Compound  Symmetry  Functional  Zero-point renormalization of the band gap at fixed lattice parameters [meV]  ΔEg(300 K) at fixed lattice parameters [meV]
β-magnesium arsenide  -  PBEsol's harmonic phonons  -47  -62
zinc-blende cadmium telluride  F-43m  PBEsol's harmonic phonons  -22  -62
tetragonal bismuth oxyiodide  P4/nmm  PBEsol's harmonic phonons  -124  -225